DFT results

HSE06 + a hydrogenic model with r2SCAN's band mass run on α-tin monoxide, point defect N_O (remark: an unsure finite-size correction; this method missed its lab check) finished: E(0/-) - E_VBM = 0.11 eV, E_CBM - E(0/-) = 0.23 eV
ωB97M-V//r2SCAN+rVV10 run on amorphous Ta2O5 substrate (OH density 4.7/nm²) after the Ru(EtCp)2 precursor chemisorbs on O-H* and loses one ligand as EtCpH to leave O-Ru(EtCp)*, reaction Ru(EtCp)* + H2 → RuH* + EtCpH, A = 1.27 nm² per cell (remark: not checked against measurements; one patch of a glass that a learned potential made; the slab has a lower form) finished: ΔE, separated reactants → separated products, annealed surface = 3.77 eV
PBEsol on rescaled r2SCAN geometries run on nickel monoaluminide in Pm-3m, unsupported (100) film with a thickness of 0.72 nm, made, conduction along [011] at 300 K, ordered array of 6.1 oxygen adatoms per nm² on the upper face of 5 atomic layers ending in aluminum on both sides (remark: not checked against measurements) finished: conductance per unit width in the ballistic limit = 8.64 G₀/nm, ballistic conductance per unit cross-sectional area = 0.936 ×10¹⁵ S/m², ratio of ballistic conductance per cross-sectional area to that of the bulk = 0.907, relative conductivity σ/σ_bulk (constant-τ approximation, same τ for both) = 0.678
RPBE on r2SCAN geometries run on copper in Fm-3m, vacancy-mediated Al diffusion, substituting for Cu, as a complex with a vacant Cu site (remark: not checked against measurements) finished: migration barrier in all three dimensions = 0.65 eV, maximum saddle-point energy of the dopant-moving jumps, with the lowest dopant–vacancy pair as zero = 0.57 eV, solute–vacancy binding energy (positive = attractive) = 0.04 eV
rev-vdW-DF2//r2SCAN+rVV10 run on amorphous Si3N4 surface with 4.3 NH2 nm⁻² and 4.3 NH nm⁻², reaction [C4H10O3Si]H* + HfCl4 → [C4H10O3Si]HfCl3* + HCl at a full inhibitor layer of butyltrihydroxysilane (bound by Si(nBu)(OH)3 + NH2* → SiC4H11O3* + NH3; 3.4 per nm²), A = 1.16 nm² per cell (remark: not checked against measurements; from a constrained structure, not a true saddle; its edge-sharing tetrahedra may be unusually reactive; one patch of a glass that a learned potential made; the slab has a lower form; the top may be a constrained point on the way into the layer) finished: transition-state energy referenced to the reactants at infinite separation = -0.44 eV
r2SCAN run on non-crystalline In2O3, O atom (bonded to 3 In; 2.94 Å from the defect) at an O vacancy (charge 0; the missing O was bonded to 4 In; nearest metals In at 2.0 Å, In at 2.0 Å, In at 2.4 Å, In at 2.7 Å and In at 4.0 Å) (remark: such values missed their lab check; a learned potential made the glass; it may ionize in a larger cell) finished: electric quadrupole coupling constant C_Q of the O-17 nucleus = 5.97 MHz, electric field gradient asymmetry parameter = 0.76
r2SCAN on HSE06 geometries run on zinc-blende SiGe in F-43m, B on Ge's site next to interstitial H, an ordered alloy, charge -1, spin 1/2, about C3v symmetry, nucleus: Si with 1 H at 1.75 Å and 3 Ge at 2.37 Å, with the most spin (remark: this charge is never the stable one; probably depends on the cell's size) finished: net spin within the atom's Voronoi cell = 0.234 electrons
r2SCAN+rVV10 run on a free-standing (101) film of 2 cation layers cut from tetragonal (P42/nmc) Hf0.5Zr0.5O2, indexed on a 3.6 × 3.6 × 5.2 Å cell, Hf and Zr in alternate planes, with 4 H2O taken up on each face per 45 Å² cell (remark: not checked against measurements) finished: effective coordination number (ECN) in cation layer 1 from the surface, top and bottom averaged = 5.85